DFT results

- Ta5Ga2C3 (space group R-3m), (0001) surface: r2SCAN meta-GGA specific surface energy 2.51 J m-2
- Sc3ZrN4 (space group Cmmm), wavelength: 633, thickness: 10: r2SCAN meta-GGA red–green coordinate a* -7, yellowness (b*) -29, C* 30, solar absorptance of a flat surface 48 %, visible light transmittance of a film 10 nm thick 93 %, width of the photon-energy range with indefinite permittivity 0.00 eV
- RhSbS (space group P2$_1$3, cubic): the Bethe-Salpeter equation for an X-ray absorption spectrum (on r2SCAN's bands) S K-edge XANES first-peak cross section (BSE) 0.29 Mb
- ZrSn2O6 (space group P42/mnm): r2SCAN meta-GGA (remark: without LO-TO splitting) top zone-centre optical mode 763 1/cm
- HgGa$_4$As$_4$S (space group Cm, monoclinic): HSE06 hybrid DFT net magnetic moment μ 0.00 Bohr magnetons per atom
- Na$_2$NbF$_7$ (space group P$\bar{1}$, triclinic), no spin: r2SCAN meta-GGA ΔH$_f$ -3.30 eV atom⁻¹
- antifluorite K$_2$O, (331) face: r2SCAN meta-GGA specific surface energy 0.33 J m-2
- CuNbO3 (space group C2/m): r2SCAN with independent particles and HSE06's gap, at 589 nm Δn at 589 nm (for hν < direct E$_g$) 0.287, real part of the refractive index at 589 nm (provided the direct gap exceeds the photon energy) 2.63
- Mg2InN (space group P63/mmc): r2SCAN meta-GGA spin polarization of the current (negative for minority spin) 0.00 %, smallest unscreened plasma frequency for any polarisation direction 2.04 eV, highest Drude plasma frequency along any direction 5.80 eV, ρλ product 18.7 10⁻¹⁶ Ω m², ρ$_{0λ}$ along the optimal transport axis 14.1 10⁻¹⁶ Ω m², ρ × λ (worst-case axis) 54.3 10⁻¹⁶ Ω m²
- MgSnP$_2$ (space group I$\bar{4}$2d, tetragonal): r2SCAN+rVV10 a-axis lattice thermal conductivity at 300 K (r2SCAN, phonon BTE) 17.92 W/mK, lattice thermal cond. κ$_{latt}$ ∥ b (T = 300 K, r2SCAN, Boltzmann eq.) 17.92 W/mK, lattice thermal conductivity κ$_L$ in the c direction at 300 K from the phonon BTE with the r2SCAN functional 20.27 W/mK, phonon mean free path at 50% cumulative lattice thermal conductivity at 300 K (BTE, r2SCAN) 240.9 nm, directionally averaged lattice thermal conductivity κ$_l$ at 300 K for a monoisotopic composition (Peierls–Boltzmann equation, r2SCAN) 19.73 W/mK, r2SCAN BTE 4ph share of heat-carrying phonon scattering at T = 300 K 8.2 %
- KZnAs (space group P$\bar{6}$m2, hexagonal): HSE06 hybrid DFT electron complexity factor (HSE06) 1.1, smallest principal electron effective mass (HSE06) 0.09 m_0, largest principal electron effective mass (HSE06) 0.29 m_0, minimum vertical separation between the two lowest conduction bands near the CBM (HSE06) 1.75 eV, assured electron complexity factor (HSE06) 1.12, assured HSE06 electron DOS effective mass 0.13 m_0
- Lu3Ru2Ge3 (space group Cmcm): r2SCAN meta-GGA ΔH$_f$ -0.82 eV atom⁻¹
- In4AsP3 (space group Amm2): phonons at Γ and the response to a field (r2SCAN) total (electronic + ionic) dielectric constant passed to AMSET 13.4, effective POP energy 38 meV
- Cu2WO5 (space group C2/m): Boltzmann equation in r2SCAN+U (remark: without scattering by spins) ratio of maximum to minimum directional lattice thermal conductivity at 300 K from the Boltzmann transport equation with r2SCAN+U 2.53, lowest directional κ$_L$ at 300 K (r2SCAN+U, phonon BTE) 1.12 W/mK, average lattice thermal conductivity at 300 K (r2SCAN+U) 1.73 W/mK
- Hg$_3$BeSe$_4$ (space group I$\bar{4}$2m, tetragonal), (102) face: r2SCAN meta-GGA specific surface energy 0.24 J m-2
- LiSi2N3 (space group Cmc21), temperature: 300, mass of: Li, mass: 24.3: Boltzmann equation in r2SCAN, with Li's mass set to 24.3 κ$_l$,avg (300 K, BTE, r2SCAN, mass of one element modified) 29.40 W/mK, r2SCAN Boltzmann-transport lattice thermal conductivity κ$_l$ along the best-conducting direction at 300 K after mass substitution on one element 31.95 W/mK, smallest principal component of the lattice thermal conductivity tensor at 300 K from the Boltzmann transport equation with r²SCAN and a modified mass for one element 25.45 W/mK, r2SCAN-BTE phonon thermal conductivity anisotropy factor (highest/lowest direction) at 300 K after changing the atomic mass of one element 1.26, mean phonon thermal conductivity of the isotopically pure crystal at 300 K from the Boltzmann transport equation in r2SCAN, with the mass of one element altered 30.13 W/mK, average phonon linewidth-to-frequency ratio at 300 K from the r2SCAN Boltzmann transport equation with the mass of one element modified 1.01 %